crystal; case; method; remark; vertical charge transition level (charge +1 to 0) above the valence-band maximum of 4H-SiC [eV]; Franck-Condon shift in the final state of the +1 → 0 charge transition [eV]; vertical charge transition level (charge 0 to +1) above the valence-band maximum of 4H-SiC [eV]; Franck-Condon shift in the final state of the 0 → +1 charge transition [eV]; 1D configuration coordinate offset ΔQ, charge states +1/0 [amu^½ Å]
Si_C defect near the polar-face SiO2/4H-SiC interface; 6.4 Å into the 4H-SiC from interface 1, the Si face, (0001), of 4H-SiC against SiO2, at a site bonded to 4 Si; DFT-HSE06; "one site in one model; this method missed its lab check"; 0.68; 0.37; 0.01; 0.30; 0.9